Computed values

| crystal | symmetry | case | functional | remark | result |
|---|---|---|---|---|---|
| LaYMn2Si2 | P4mm | - | r2SCAN + spin-orbit coupling | - | Mn orbital moment for magnetization along the c axis 0.002 Bohr magnetons; local orbital moment on Mn for spin quantisation along the a axis 0.007 Bohr magnetons |
| Y2ScPtGa3Ge2 | Amm2 | - | r2SCAN | - | platinum electric field gradient (Vzz) 5.32 ×10²¹ V/m²; EFG asymmetry parameter η at the Pt site 0.34 |
| CrB-type YCo | Cmcm | - | r2SCAN + spin-orbit coupling | - | MAE density 0.014 MJ/m³; magnetocrystalline anisotropy energy 0.0036 meV per magnetic atom |
| zinc sulphide | P3m1 | mobile holes (h⁺) | HSE06 + spin-orbit coupling | - | highest power factor normalised by the relaxation time at room temperature with a Seebeck coefficient of magnitude no less than 100 microvolts per K 7.8 ×10¹⁰ W/(m K² s) |
| Co4Ir | I4/m | - | r2SCAN | - | b* (CIELAB color) 3; metric chroma C*ab 3 |
| BaIn2O4 | P2_1/c | interstitial indium, under the most favorable growth conditions for the defect | r2SCAN with HSE06 band edges | further charges may be stable | ΔHf (EF = E_VBM + Eg/2) 0.40 eV |
| V3Rh2Ir | Ima2 | - | r2SCAN | - | iridium electric field gradient (Vzz) 4.05 ×10²¹ V/m²; EFG asymmetry parameter η at the Ir site 0.17; magnitude of CQ(Ir) 80.0 MHz; frequency of the uppermost Ir NQR line 40.2 MHz |
| IrF6 | Pnma | 193Ir Mössbauer spectrum | r2SCAN+rVV10 | - | electric quadrupole splitting at the iridium nucleus 0.07 mm/s |
| film of titanium on InAlAs2(001) | - | - | r2SCAN with HSE06 band edges | this method failed a lab check: a barrier's change between two contacts on one III–V crystal; this method failed a lab check: a barrier's change between two nitrides or other such compounds on Si or Ge | ΦBn 0.58 eV; ΦBp 0.78 eV |
| lead iodide/MgAl2Se4 heterobilayer | - | - | HSE06 with a spin-orbit shift | - | computed Eg(MgAl2Se4) 2.101 eV; computed Eg(PbI2) 2.450 eV |
| Ca5Bi3F | I4/mcm | Bi vacancy, site 8h at 0.34 0.84 0 | DD-RSH-CAM | further charges may be stable | (2+/+) defect level above the top of the valence band 0.05 eV; (2+/+) defect level below the bottom of the conduction band 0.37 eV; (+/0) defect level above the top of the valence band 0.42 eV; donor ionization energy (+/0) 0.00 eV |
| BaIrAl3 | Imma | - | r2SCAN | - | iridium electric field gradient (Vzz) -12.4 ×10²¹ V/m²; EFG asymmetry parameter η at the Ir site 0.92 |